DFT results

Crystal & Symmetry & Functional & Result \\
\hline
LiLa2HO3 & Immm & r2SCAN & mean Bader basin volume (Li) 2.7 Å³; mean Bader basin volume (La) 17.9 Å³; mean Bader basin volume (O) 13.6 Å³; mean Bader basin volume (H) 7.8 Å³ \\
Ti3Rh4Si & No. 51 & r2SCAN & mean Bader basin volume (Ti) 9.3 Å³; mean Bader basin volume (Rh) 18.1 Å³; mean Bader basin volume (Si) 13.3 Å³ \\
ThTa2O7 & No. 12 & r2SCAN & mean Bader basin volume (Th) 16.9 Å³; mean Bader basin volume (Ta) 9.0 Å³; mean Bader basin volume (O) 12.9 Å³ \\
Pt2Sb & No. 12 & r2SCAN & mean Bader basin volume (Pt) 18.8 Å³; mean Bader basin volume (Sb) 17.6 Å³ \\
Pd8AgAs2 & No. 12 & r2SCAN & mean Bader basin volume (Pd) 16.6 Å³; mean Bader basin volume (Ag) 16.2 Å³; mean Bader basin volume (As) 13.4 Å³ \\
MgMn4GaC2 & No. 187 & r2SCAN & mean Bader basin volume (Mg) 7.0 Å³; mean Bader basin volume (Mn) 13.4 Å³; mean Bader basin volume (Ga) 16.7 Å³; mean Bader basin volume (C) 9.8 Å³ \\
Na3Cr(AsO4)(CO3) & No. 11 & r²SCAN+U & mean Bader basin volume (Na) 8.6 Å³; mean Bader basin volume (Cr) 10.9 Å³; mean Bader basin volume (C) 3.6 Å³; mean Bader basin volume (As) 7.8 Å³; mean Bader basin volume (O) 16.2 Å³ \\
CsSmSe2 & R-3m & r²SCAN+rVV10 & mean Bader basin volume (Cs) 37.4 Å³; mean Bader basin volume (Sm) 18.9 Å³; mean Bader basin volume (Se) 38.2 Å³ \\
Sr3Ca2LaTe6 & No. 12 & r²SCAN+rVV10 & mean Bader basin volume (Sr) 20.4 Å³; mean Bader basin volume (Ca) 15.1 Å³; mean Bader basin volume (La) 24.6 Å³; mean Bader basin volume (Te) 49.9 Å³ \\
LaIrGa & P-62m & r2SCAN & mean Bader basin volume (La) 20.4 Å³; mean Bader basin volume (Ir) 25.6 Å³; mean Bader basin volume (Ga) 16.6 Å³ \\
MgAu4Zn3 & No. 123 & r2SCAN & mean Bader basin volume (Mg) 5.4 Å³; mean Bader basin volume (Au) 21.9 Å³; mean Bader basin volume (Zn) 11.7 Å³ \\
Ba6RhN2Br3 & No. 12 & r²SCAN+rVV10 & mean Bader basin volume (Ba) 28.0 Å³; mean Bader basin volume (Rh) 35.1 Å³; mean Bader basin volume (N) 21.6 Å³; mean Bader basin volume (Br) 39.4 Å³ \\
TiNbSi2P2 & No. 99 & r2SCAN & mean Bader basin volume (Ti) 9.4 Å³; mean Bader basin volume (Nb) 12.9 Å³; mean Bader basin volume (Si) 15.4 Å³; mean Bader basin volume (P) 18.3 Å³ \\
Zr3Pd2 & P4/mbm & r2SCAN & mean Bader basin volume (Zr) 17.0 Å³; mean Bader basin volume (Pd) 24.0 Å³ \\
La6RhPt2 & No. 14 & r2SCAN & mean Bader basin volume (La) 30.0 Å³; mean Bader basin volume (Rh) 29.4 Å³; mean Bader basin volume (Pt) 36.2 Å³ \\
V6PtIn & No. 200 & r2SCAN & mean Bader basin volume (V) 12.1 Å³; mean Bader basin volume (Pt) 23.3 Å³; mean Bader basin volume (In) 20.7 Å³ \\
BeIn2Se4 & No. 82 & r²SCAN+rVV10 & mean Bader basin volume (Be) 2.5 Å³; mean Bader basin volume (In) 20.5 Å³; mean Bader basin volume (Se) 33.0 Å³ \\
TiWNi14 & No. 123 & r2SCAN & mean Bader basin volume (Ti) 8.7 Å³; mean Bader basin volume (W) 13.2 Å³; mean Bader basin volume (Ni) 11.0 Å³ \\
BaCaCrF7 & No. 13 & r²SCAN+U & mean Bader basin volume (Ba) 23.6 Å³; mean Bader basin volume (Ca) 11.3 Å³; mean Bader basin volume (Cr) 7.4 Å³; mean Bader basin volume (F) 13.9 Å³ \\
TlBa2BiO6 & C2/m & r2SCAN & mean Bader basin volume (Tl) 14.8 Å³; mean Bader basin volume (Ba) 23.3 Å³; mean Bader basin volume (Bi) 12.3 Å³; mean Bader basin volume (O) 14.2 Å³ \\
AuCrGeS3 & No. 63 & r2SCAN & mean Bader basin volume (Au) 22.9 Å³; mean Bader basin volume (Cr) 9.9 Å³; mean Bader basin volume (Ge) 15.6 Å³; mean Bader basin volume (S) 22.2 Å³ \\
Ba3Nb6Si4O26 & No. 189 & r2SCAN & mean Bader basin volume (Ba) 23.0 Å³; mean Bader basin volume (Nb) 8.9 Å³; mean Bader basin volume (Si) 2.8 Å³; mean Bader basin volume (O) 15.3 Å³ \\
Cs4ZnO3 & P21/c & r²SCAN+rVV10 & mean Bader basin volume (Cs) 34.0 Å³; mean Bader basin volume (Zn) 13.7 Å³; mean Bader basin volume (O) 18.2 Å³ \\
AgTeSe2 & I4/mmm & r2SCAN & mean Bader basin volume (Ag) 19.5 Å³; mean Bader basin volume (Te) 26.8 Å³; mean Bader basin volume (Se) 24.0 Å³ \\
LaCu4In8 & No. 139 & r2SCAN & mean Bader basin volume (La) 23.8 Å³; mean Bader basin volume (Cu) 15.9 Å³; mean Bader basin volume (In) 22.1 Å³ \\
C4H10N16O8 & No. 2 & r²SCAN+rVV10 & mean Bader basin volume (C) 5.2 Å³; mean Bader basin volume (H) 2.7 Å³; mean Bader basin volume (O) 14.8 Å³; mean Bader basin volume (N) 11.5 Å³ \\
K2Sc2NpS6 & No. 12 & r²SCAN+rVV10 & mean Bader basin volume (K) 21.5 Å³; mean Bader basin volume (Sc) 10.2 Å³; mean Bader basin volume (Np) 18.8 Å³; mean Bader basin volume (S) 32.1 Å³ \\
BaCaNi & No. 11 & r²SCAN+rVV10 & mean Bader basin volume (Ba) 41.9 Å³; mean Bader basin volume (Ca) 29.7 Å³; mean Bader basin volume (Ni) 31.8 Å³ \\
Ca6Au5Zn & No. 71 & r2SCAN & mean Bader basin volume (Ca) 14.0 Å³; mean Bader basin volume (Au) 34.0 Å³; mean Bader basin volume (Zn) 28.4 Å³ \\
CaAgSeF & No. 129 & r2SCAN & mean Bader basin volume (Ag) 18.4 Å³; mean Bader basin volume (Ca) 12.8 Å³; mean Bader basin volume (Se) 29.0 Å³; mean Bader basin volume (F) 13.3 Å³ \\
Pd5B & No. 14 & r2SCAN & mean Bader basin volume (Pd) 15.5 Å³; mean Bader basin volume (B) 5.5 Å³ \\
C22H18CuEr2N2O18 & No. 2 & r²SCAN+rVV10 & mean Bader basin volume (N) 12.4 Å³; mean Bader basin volume (H) 5.1 Å³; mean Bader basin volume (Er) 12.2 Å³; mean Bader basin volume (Cu) 10.1 Å³; mean Bader basin volume (C) 7.8 Å³; mean Bader basin volume (O) 15.9 Å³ \\